* α-cristobalite SiO2(101) slab bearing 4.9 single silanols (≡Si-OH) per square nanometer of surface, band of the Si-O stretch of OH bonded to Hf and Si (one mode per cell) at the reacting site after the step O-HfI3* + NH3 → O-HfI2(NH2)* + HI (earlier: HfI4 binds at O-H and loses I as HI), lateral cell size 1.6 nm²: PBEsol (remark: not checked against measurements; another conformer than in r2SCAN+rVV10; the product may have lower forms) absolute IR intensity A per cell (E-field perpendicular to the surface) 69 km/mol
* otherwise H-terminated Si(110), band of the rock of GeH3 bonded to Si (mixed with the motion of the slab's own bonds; 2 modes per cell) at the reacting site after the step Ge2H6(g) → GeH3* + GeH3* (at two bonded surface atoms (bare Si and bare Ge)), lateral cell size 1.3 nm²: rev-vdW-DF2 (remark: not checked against measurements; the product may have lower forms) absolute IR intensity A per cell (E-field perpendicular to the surface) 1.5 km/mol